With DD-PBE0 on HSE06 geometries, we obtain for a complex of Sr replacing Hf and Ta replacing Hf (Sr_{Hf}–Ta_{Hf}) in ferroelectric orthorhombic hafnia (q = 0, S = 1/2, approximately C1 symmetry) (remark: this charge is never the stable one; the electron may be partly the host's own) a net spin magnetization summed over all Hf sites of -0.02 electrons, a net spin magnetization summed over all O sites of 1.00 electrons, a net spin magnetization summed over all Sr sites of 0.02 electrons and a net spin magnetization summed over all Ta sites of 0.00 electrons.
Calculations on La on Zr's site next to Si on Hf's site in HfZrO4 (Pc) (polar orthorhombic phase, Hf and Zr in alternate (001) planes, charge 0, spin 1/2, about C1 symmetry) with PBEsol on HSE06 geometries (remark: a lower, rearranged state exists) yield a net spin magnetization summed over all Hf sites of -0.01 electrons, a net spin magnetization summed over all La sites of 0.00 electrons, a net spin magnetization summed over all O sites of 1.02 electrons, a net spin magnetization summed over all Si sites of 0.00 electrons and a net spin magnetization summed over all Zr sites of -0.01 electrons.